According to r2SCAN+rVV10, Be substituting for C (site 2 of 2) in Y2C3N6 [C2/m] (1 in 9) (remark: doubtful) has a computed largest energy gap near the Fermi level of 1.073 eV and a computed HOMO-LUMO energy gap ΔEHL of 0.743 eV.

According to PET-OMat-S (machine-learned potential), In substituting for Cd (site 2 of 2) in Cd2AlBiO6 [R3] (1 in 8) has a substitution energy E_sub of -1.24 eV.

According to AM05, a (110) slab of Ba₂ZnIn [Fm3̄m, cubic] (d_slab = 14.5 Å) has a vacuum work function of 1.48 eV.

At the HSE level, Ba₂Ag₂AsSb [P6̄m2, hexagonal] (remark: doubtful: it includes the strain energy of another functional's geometry) shows a ΔEf of -0.92 eV per atom.

At the HSE level, Zr₂PdPtIn₄ [P4/mmm, tetragonal] shows a density of states within about 0.4 eV of the Fermi energy of 0.354 states/eV per atom.

At the HSE level, a platinum atom occupying an iridium lattice site (Pt(Ir)) in IrRhCoAl₃ [P4mm, tetragonal] (1 of 4 replaced) (remark: doubtful) shows a substitution energy E_sub of 0.07 eV.

According to r²SCAN, a neutral chlorine-on-nitrogen antisite (Cl(N)) in Sr₂N₂Cl [C2/c, monoclinic] (simulation box of 30 atoms) has a density of states within about 0.4 eV of the Fermi energy of 0.281 states/eV per atom.

At the r²SCAN level, SnSTe [Imma, orthorhombic] shows a ΔEf of -0.29 eV per atom.

At the r²SCAN level, a manganese atom occupying a silicon lattice site (Mn(Si)) in 3C-silicon carbide [F4̄3m, cubic] (1 of 16 replaced) shows a cell length a of 4.368 Å, a mean distance between the dopant and its 4 nearest neighbours of 1.964 Å and a change in cell volume per atom of 0.814 %.

According to r²SCAN, a (100) slab of In₂BP₃ [I4̄m2, tetragonal] (d_slab = 7.5 Å) (remark: doubtful: the gap is so narrow that the bands may be crossed or inverted) has a computed electronic band gap of 0.08 eV.

According to vdW-DF, Lu substituting for Ba in BaCaNi2Si2 [P4mm] (1 in 4) (remark: doubtful: it relaxed to a cell whose proportions differ from the given one's by over 8%) has a density of states within about 0.4 eV of the Fermi energy of 0.776 states/eV per atom.

At the HSE level, a (112̄0) slab of InAlSbAs [P3m1, trigonal] (d_slab = 8.6 Å) shows a CBM depth below vacuum of 3.65 eV.

According to GGA-PBEsol, Bi substituting for Sn in Ba2ScSnO6 [Fm-3m] (1 in 4) has a density of states within about 0.4 eV of the Fermi energy of 0.647 states/eV per atom.

At the GGA-PBEsol level, Li3Hg2In3Se3S5 [P1] shows a bulk elastic modulus of 41 GPa.

According to r²SCAN, a manganese atom occupying an indium lattice site (Mn(In)) (11-fold site) in Ni₂In₃ [P3̄m1, trigonal] (1 of 18 replaced) (remark: doubtful: the average over energy may be far from the value at the Fermi level itself, and can even change the other way) has a density of states within about 0.4 eV of the Fermi energy of 0.351 states/eV per atom.

According to GGA-PBEsol, the (100) surface of Sr2Ga3 [Fdd2] (7.8 Å film) has a density of states within about 0.2 eV of the Fermi energy of 0.635 states/eV per atom.

At the GGA-PBEsol level, HfTa₃Mn₂Au₁₈ [I4mm, tetragonal] shows a ΔEf of 0.09 eV per atom.

At the HISS level, Mg₂Sc₆N [Fm3̄m, cubic] shows a computed electronic band gap of 0.00 eV.

At the r²SCAN level, a bismuth atom occupying a cobalt lattice site (Bi(Co)) in cubic Laves phase NbCo₂ (1 of 16 replaced) shows a density of states within about 0.4 eV of the Fermi energy of 1.347 states/eV per atom.

According to r²SCAN, a neutral iridium-on-scandium antisite (Ir(Sc)) (next to 6 Ag, 2 Ir and 6 Sc) in Sc₆IrAg₅ [Immm, orthorhombic] (simulation box of 24 atoms) has an average outward movement of the atoms coordinating the defect site of 0.031 Å and a maximum host-atom displacement of 1.056 Å.

According to HSE, a boron atom occupying a carbon lattice site (B(C)) (site 2 of 2) in Ta₄AuC₃ [P6₃/mmc, hexagonal] (5.56% B doping) has a density of states within about 0.4 eV of the Fermi energy of 0.315 states/eV per atom.

At the r2SCAN+SOC level, the (100) surface of ZnGeO3 [Pnma] (5.1 Å film) shows an ionization potential (IP) of 6.54 eV.

According to GGA-PBEsol, CaMgAg₅ [I4̄m2, tetragonal] has a density of states within about 0.4 eV of the Fermi energy of 0.362 states/eV per atom.

According to rVV10, Ba3Ru2O7 [I4/mmm] has a density of states within about 0.4 eV of the Fermi energy of 0.400 states/eV per atom, a degree of spin polarisation around EF of -33.61 % and a largest on-site spin moment of 1.406 Bohr magnetons.